First-principles data

| Crystal | Space group | System | Method | Remark | Result |
|---|---|---|---|---|---|
| Sn4Ge7Si | P3m1 | point defect Si_Ge (q = 0) (site 7 of 7), 36-atom host supercell | LDA | - | DOS within ~0.4 eV of E_F 0.146 states/eV per atom |
| WVS2Se2 | P-6m2 | point defect Br_S, substitution level 1/8 | PBE+D3(BJ) | - | DOS within ~0.4 eV of E_F 0.362 states/eV per atom; degree of spin polarisation around E_F -14.93 %; M_tot per cell 3.033 μ_B; maximum site-projected spin moment 0.710 μ_B |
| B20 PtGa | - | point defect Hg_Ga, substitution level 1/16 | GGA-PBE | doubtful | DOS within ~0.4 eV of E_F 0.284 states/eV per atom |
| Sn9Si | R3m | point defect Al_Sn (site 1 of 9), with 11.1% aluminum | r²SCAN | - | DOS within ~0.4 eV of E_F 0.247 states/eV per atom |